DFT results

At the DFT (r2SCAN) level, ScAgAl2 (space group Pnma) shows an energy of formation of -0.38 eV per atom.
At the DFT (r2SCAN) level, TiMnFe2 (space group P4/mmm) shows an energy of formation of -0.04 eV per atom.
At the r2SCAN+U level, Tl2Cu(CO3)2 (space group P21/c) shows an energy of formation of -1.30 eV per atom.
At the r2SCAN+rVV10 level, C₄H₈ClN (space group P2₁/c) shows an energy of formation of -0.14 eV per atom.
At the r2SCAN+rVV10 level, AuGa₅Te₈ (space group P4̄2m) shows an energy of formation of -0.34 eV per atom.
At the r2SCAN+rVV10 level, Ta₇S₁₂ (space group C2/m) shows an energy of formation of -1.24 eV per atom.
According to DFT (r2SCAN), RhBi (space group Pnma) has an energy of formation of -0.17 eV per atom.
At the r2SCAN+U+rVV10 level, K₃Cr₂Br₉ (space group P6₃/m) shows an energy of formation of -1.42 eV per atom.
At the DFT (r2SCAN) level, CeNiRhAs2 (space group P4/nmm) shows an energy of formation of -0.94 eV per atom.
At the r2SCAN+U level, LiAgPuO₄ (space group Imma) shows an energy of formation of -2.03 eV per atom.
At the DFT (r2SCAN) level, Ca₂EuRuO₆ (space group Pc) shows an energy of formation of -2.55 eV per atom.
At the DFT (r2SCAN) level, Ag5Au3 (space group Cmmm) shows an energy of formation of -0.07 eV per atom.
According to DFT (r2SCAN), Sc₃Pd₂In (space group P4/mmm) has an energy of formation of -0.79 eV per atom.
According to r2SCAN+rVV10, Li₂S·5H₂O (space group Cmcm) has an energy of formation of -1.16 eV per atom.
According to r2SCAN+U+rVV10, Rb₃Mn₂PdCl₉ (space group P3̄m1) has an energy of formation of -1.72 eV per atom.
At the r2SCAN+rVV10 level, Rb₂KWS₄ (space group I4̄) shows an energy of formation of -1.08 eV per atom.
According to DFT (r2SCAN), RbKAl2Si2 (space group P4mm) has an energy of formation of -0.13 eV per atom.
At the DFT (r2SCAN) level, Cu4Au3Ga4 (space group P1) shows an energy of formation of -0.05 eV per atom.
According to DFT (r2SCAN), Ag₆Zn₃Al₂ (space group R3̄m) has an energy of formation of -0.02 eV per atom.
According to r2SCAN+U+rVV10, RbKVCl₆ (space group C2) has an energy of formation of -1.67 eV per atom.
At the DFT (r2SCAN) level, LiPb₂OsO₆ (space group I4/m) shows an energy of formation of -1.36 eV per atom.
At the DFT (r2SCAN) level, NaLiPtO3 (space group P21/m) shows an energy of formation of -1.34 eV per atom.
At the DFT (r2SCAN) level, La₂YAg (space group I4/mmm) shows an energy of formation of -0.12 eV per atom.
At the r2SCAN+rVV10 level, RbCu₂AuS₂ (space group C2/m) shows an energy of formation of -0.55 eV per atom.